First-principles data

* Sr2ZnSbP in Cmc21, No. 36: r²SCAN+rVV10 and r²SCAN elastic constant (C44) 25.4 GPa, elastic constant (C55) 26.8 GPa, elastic constant (C66) 31.5 GPa
* silver scandium selenide (AgScSe2) in P212121, No. 19: DFT-r2SCAN elastic constant (C44) 26.3 GPa, elastic constant (C55) 30.6 GPa, elastic constant (C66) 23.8 GPa
* Nb-Pt-Ga compound NbPtGa in F-43m, No. 216: DFT-r2SCAN elastic constant (C11) 251 GPa, elastic constant (C12) 148 GPa, elastic constant (C44) 95.2 GPa
* Cu2ZnGeSe2S2 in Pmn21: DFT-r2SCAN elastic constant (C44) 28.3 GPa, elastic constant (C55) 27.7 GPa, elastic constant (C66) 30.2 GPa
* strontium scandium gallium selenide (Sr2ScGaSe5) in Cmc21, No. 36: r²SCAN+rVV10 and r²SCAN elastic constant (C44) 22.4 GPa, elastic constant (C55) 39.2 GPa, elastic constant (C66) 30.0 GPa
* Na2Ga2GeSe6 in Fdd2: r²SCAN+rVV10 and r²SCAN elastic constant (C11) 57.1 GPa, elastic constant (C12) 18.9 GPa, elastic constant (C13) 26.9 GPa, elastic constant (C22) 47.0 GPa, elastic constant (C23) 15.1 GPa, elastic constant (C33) 31.8 GPa
* Mg2ZnWN4 in I-42m: DFT-r2SCAN elastic constant (C11) 196 GPa, elastic constant (C12) 112 GPa, elastic constant (C13) 113 GPa, elastic constant (C33) 207 GPa, elastic constant (C44) 86.0 GPa, elastic constant (C66) 91.1 GPa
* calcium magnesium titanium oxide (CaMgTi2O6) in R3, No. 146: DFT-r2SCAN elastic constant (C15) 17.0 GPa
* platinum(IV) fluoride in Fdd2, No. 43: DFT-r2SCAN elastic constant (C44) 21.2 GPa, elastic constant (C55) 14.3 GPa, elastic constant (C66) 40.8 GPa
* langasite-type Ba3Ga2Ge4O14: DFT-r2SCAN elastic constant (C11) 175 GPa, elastic constant (C12) 79.0 GPa, elastic constant (C13) 78.4 GPa, elastic constant (C33) 177 GPa, elastic constant (C44) 62.3 GPa, elastic constant (C14) -10.9 GPa
* manganese aluminum tungsten oxide (MnAlW2O8) in Pc, No. 7: r²SCAN+U and HSE06 elastic constant (C11) 316 GPa, elastic constant (C12) 127 GPa, elastic constant (C13) 138 GPa, elastic constant (C22) 293 GPa, elastic constant (C23) 145 GPa, elastic constant (C33) 259 GPa
* alpha-LiNH2 in I-4: DFT-r2SCAN elastic constant (C16) 0.2 GPa